Calculated properties

formula & space group & method & energy separation ΔE to the next valence band [eV] \\
\hline
C15H11FO & Cc & r2SCAN+rVV10 & 0.00 \\